{"formula": "TaMoCN", "sg": "P63mc, #186", "case": "P3m1 ordering, 25% unlike pairs", "xc": "vdW-DF2", "remark": "doubtful: it includes the strain energy of another functional's geometry", "E − E(P3m1 order, 12% unlike pairs) [meV atom⁻¹]": 12.64}